Calculated properties

Compound & Symmetry & System & Method & Remark & Energy of substitution [eV] \\
\hline
GeSi2 & P63/mmc & Ga substituting for Ge, 1 in 12 & rev-vdW-DF2 & doubtful: it includes the strain energy of another functional's geometry & 0.1 \\